r²SCAN+SOC gives C$_4$H$_4$O$_4$ in Pc, No. 7 a valence-band spin-splitting energy of 0.00 meV and a SOC-induced conduction-band spin splitting of 0.00 meV.
r2SCAN gives Sr$_4$PtTi$_3$O$_{12}$ in P4/m, No. 83 a mean Sr Bader volume of 15.4 Å³, a mean Pt Bader volume of 11.7 Å³, a mean Ti Bader volume of 6.7 Å³ and a mean O Bader volume of 12.2 Å³.
r2SCAN predicts that Y$_4$RhZn$_2$Al in R$\bar{3}$m, No. 166 has a V$_{zz}$(Al) of -0.75 ×10²¹ V/m², an asymmetry parameter η of the Al EFG tensor of 0.00, a magnitude of e²qQ/h at the Al site of 2.64 MHz and a highest Al NQR frequency of 0.793 MHz.
r2SCAN predicts that Sr$_2$Pt$_3$Si$_5$ in Ibam, No. 72 has a resistivity–mean free path product along the worst axis of 30.4 ×10⁻¹⁶ Ω m².